A Rh_Zr center in monoclinic ZrO2 (net spin 3 μB at charge +2 and 2 μB at charge +1) was studied in HISS + one-dimensional multiphonon theory with HSE06 coupling (remark: the same atoms are lower as another defect; the carrier changes its orbital on the way; the host also self-traps holes; other routes probably dominate; such values missed their lab check badly, and real capture can be far faster), where its direct multiphonon hole capture cross-section at 300 K, charge state +1 equals 5.4e-20 cm².

the polar Pca2₁ phase of Hf0.5Zr0.5O2 with 6.25 cat.% Y and compensating vacancies on 1.56% of O sites ((001) film at +2% biaxial strain, one quasi-random Hf15Zr15Y2O63 cell) was studied in r2SCAN+rVV10, where its average Bader charge per Y atom equals 2.25 e, its average Bader charge per Hf atom equals 2.73 e, its average Bader charge per Zr atom equals 2.69 e and its average Bader charge per O atom equals -1.36 e.

Intact adsorbed H2O on clean Si(100)-p(2×2) with buckled dimers (coverage 0.85 per nm²) was studied in r2SCAN on r2SCAN+rVV10 geometries, where its ΔE_vac (adsorbate-covered minus adsorbate-free surface) equals -0.61 eV.

Within transition-state theory on r2SCAN+rVV10, the reaction [C4H7O2]* + HfCl4 → Cl* + [C4H7O2]HfCl3* at a full inhibitor layer of butanoic acid (bound by nPrCOOH → C4H7O2* + ½ H2; 6.3 per nm²) on bare Ru(0001) (1.57 nm² cell, gas at 10 Pa) (remark: not checked against measurements; from a constrained structure, not a true saddle; the final products' energy is unknown; with estimated vibrations) is found to have a lg(r_net / s⁻¹) per site, competing pathways excluded, T = 150 °C of -44.6, a lg(r_net / s⁻¹) per site, competing pathways excluded, T = 250 °C of -36.2 and a lg(r_net / s⁻¹) per site, competing pathways excluded, T = 350 °C of -30.5.

the Σ41 (443)[1-10] symmetric tilt grain boundary in fcc Ir was studied in DFT (r2SCAN) (remark: a lower structure may exist), where its shortest iridium-iridium distance equals 2.47 angstrom.

Within r2SCAN+rVV10//rev-vdW-DF2, SiClF3 adsorbed on the Si/Ti-terminated Ti5Si3(0001) surface (remark: the same calculation in rev-vdW-DF2 missed its lab check on binding energies; run without spin, with rev-vdW-DF2's change with spin added; the program warned about an electronic state; some starts fell apart, so it may be short-lived) is found to have an adsorption Gibbs free energy ΔG_ads(T, p) at T = 200 °C and p = 10 Pa, harmonic approximation of -0.69 eV, an adsorption Gibbs free energy ΔG_ads(T, p) at T = 300 °C and p = 10 Pa, harmonic approximation of -0.43 eV and an adsorption Gibbs free energy ΔG_ads(T, p) at T = 400 °C and p = 10 Pa, harmonic approximation of -0.17 eV.

Within PBEsol on HSE06 geometries, a vacancy of Si next to interstitial H in alpha-quartz SiO2 in P3221 (charge +1, spin 1, about C1 symmetry, nucleus: Si with 4 O at 1.61 to 1.62 Å, 3.29 Å from the atom with the most spin) is found to have a spin density integrated over the atom's Voronoi cell of 0.000 electrons.

The 11 O atoms (those within 4 Å of the defect) at interstitial H (charge -1; as H on metal; nearest metals Zn at 1.6 Å, In at 2.1 Å, Zn at 2.1 Å, Ga at 3.0 Å and In at 3.2 Å) in low-density amorphous structure of InGaZnO4 at 4.75 grams per cubic centimetre was studied in DFT (r2SCAN) (remark: not checked against measurements; a learned potential made the glass; usually not the lowest form at this charge; without the cell's charged background, about 0.2 eV higher per unit of positive charge), where its mean O 1s binding energy shift in the initial-state approximation, relative to the same atoms without the defect equals -0.19 eV.

Within optB88-vdW//r2SCAN+rVV10, the reaction Ru(tmm)(CO)3 → Ru(tmm)(CO)2* + CO (Ru(tmm)(CO)3 = tricarbonyl(trimethylenemethane)ruthenium) at a full inhibitor layer of trimethoxy(propyl)silane (bound by Si(nPr)(OMe)3 + H* → SiC5H13O2* + CH4O; 1.6 per nm²) on amorphous Ta2O5 with 4.7 OH/nm² (1.27 nm² cell) (remark: not checked against measurements; one patch of a glass that a learned potential made; the slab has a lower form) is found to have a reaction energy before product desorption, relative to the separated reactants of 0.25 eV and an energy of the separated products relative to the separated reactants of 0.63 eV.

C trapped at a vacancy in Co in Fm-3m (ferromagnetic, C next to 5 Co, including the vacancy's formation, C taken from diamond) was studied in PBEsol on rescaled RPBE geometries (remark: not checked against measurements), where its dissolution energy neglecting zero-point vibrations equals 2.09 eV.

Within r2SCAN+rVV10, Cu adatom on free-standing 1H-MoTe2 monolayer with a Mo monovacancy (where it lands) is found to have a Bader charge on the Cu atom of 0.12 e, a Hirshfeld magnetic moment of Cu of 0.02 μ_B, a M_tot of 3 μ_B, a shortest copper–tellurium distance of 2.51 angstrom and a shortest copper–molybdenum distance of 2.94 angstrom.

the isolated neutral Rb–La diatomic system (lowest electronic state found, relative to the separate atoms) was studied in scalar-relativistic ωB97M-V (remark: not checked against measurements), where its interaction energy at a separation of 0.8 Å equals 606.3 eV, its interaction energy at a separation of 0.9 Å equals 391.4 eV, its interaction energy at a separation of 1 Å equals 264.2 eV, its interaction energy at a separation of 1.1 Å equals 182.9 eV, its interaction energy at a separation of 1.2 Å equals 128.1 eV and its interaction energy at a separation of 1.3 Å equals 90.34 eV.

the gas-phase reaction HfCl4 + Si(OH)2(OSiH3)2 → Hf(OSi(OH)(OSiH3)2)Cl3 + HCl (second reactant: a molecular model of a geminal silanol; surface modeled: silica) was studied in r2SCAN-D4//ωB97X-D3(BJ) (remark: not checked against measurements; the new group bends back onto the metal, which a surface may not allow), where its reaction enthalpy ΔHr (298 K) equals -11.6 kJ mol⁻¹.

Within transition-state theory on optB88-vdW//r2SCAN+rVV10, tetrakis(dimethylamido)hafnium adsorbed on a full inhibitor layer of butanal (bound by butanal → C4H7O* + H*; 3.8 per nm²), less one molecule per cell, on clean C54-TiSi2(001) (1.57 nm² cell) (remark: not checked against measurements; the inhibitors move aside, over an unknown barrier; the slab has a lower form; with estimated vibrations) is found to have an Arrhenius activation energy of molecular desorption at 250 °C of 1.30 eV, a log10 of the rate constant for non-dissociative desorption in s⁻¹ at 150 °C of 3.6, a log10 of the rate constant for non-dissociative desorption in s⁻¹ at 250 °C of 6.6 and a log10 of the rate constant for non-dissociative desorption in s⁻¹ at 350 °C of 8.6.

An O atom (bonded to 3 Ga at 1.87 to 1.94 Å) in amorphous In-Ga oxide (In:Ga = 1:2) (defect-free, quenched sample 2) was studied in LAK on r2SCAN geometries (remark: such values missed their lab check; a learned potential made the glass), where its ¹⁷O quadrupole coupling C_Q (eQV_zz/h) equals 4.57 MHz.

the gas-phase ion-pair formation e⁻ + GaMe2Ph → GaMe2⁺ + Ph⁻ + e⁻ was studied in r2SCAN-D4//ωB97X-D3(BJ) (remark: not checked against measurements), where its Eth (thermochemical, 0 K) equals 8.61 eV.